First-principles data

| formula | space group | case | theory | remark | result |
|---|---|---|---|---|---|
| NiCu | - | (101) film, about 8 Å thick ({111} on the underlying cubic axes), with Al for the outermost Cu | RPBE | - | density of states N(E) averaged over approximately E$_{F}$ ± 0.2 eV 0.645 states/eV per atom |
| hexagonal close-packed elemental lead | - | (0001) facet, 17.9 Å thick | PBE | - | density of states N(E) averaged over approximately E$_{F}$ ± 0.2 eV 0.533 states/eV per atom |
| MnP-type palladium monosilicide | Pnma | (0 1 0) facet, 10.4 Å thick | PBE | - | density of states N(E) averaged over approximately E$_{F}$ ± 0.2 eV 0.341 states/eV per atom |
| TaZrN$_{2}$ | P-6m2 | - | PBE | - | density of states N(E) averaged over approximately E$_{F}$ ± 0.2 eV 0.375 states/eV per atom; average band velocity magnitude at E$_{F}$ 4.410 10⁵ m/s |
| CaCuP | P63/mmc | - | PBEsol | doubtful | density of states N(E) averaged over approximately E$_{F}$ ± 0.2 eV 0.107 states/eV per atom |
| Mo3CrN4 | P-3m1 | (10-10) surface, 7.3 Å film | r2SCAN | doubtful | density of states N(E) averaged over approximately E$_{F}$ ± 0.2 eV 0.652 states/eV per atom |
| BaAl4 | I4/mmm | (100) surface, 11.4 Å film | PBE | doubtful | density of states N(E) averaged over approximately E$_{F}$ ± 0.2 eV 0.443 states/eV per atom |
| ordered Ta$_{0.5}$Nb$_{0.5}$P | P-6m2 | (11-20) facet, 8.2 Å thick | PBEsol | doubtful | density of states N(E) averaged over approximately E$_{F}$ ± 0.2 eV 0.472 states/eV per atom |
| PtVSi | P63/mmc | (10-10) surface, 7.3 Å film | PBEsol | - | density of states N(E) averaged over approximately E$_{F}$ ± 0.2 eV 0.916 states/eV per atom; largest on-site spin moment 0.000 μB |
| Zr2Si | I4/mcm | (101) surface, 4.1 Å film | vdW-DF-cx | - | density of states N(E) averaged over approximately E$_{F}$ ± 0.2 eV 1.045 states/eV per atom |
| YCuAs2 | P4/nmm | - | r2SCAN | - | density of states N(E) averaged over approximately E$_{F}$ ± 0.2 eV 0.228 states/eV per atom |
| NaCd | Pmmn | (010) surface, 7.8 Å film | PBEsol | doubtful | density of states N(E) averaged over approximately E$_{F}$ ± 0.2 eV 0.400 states/eV per atom |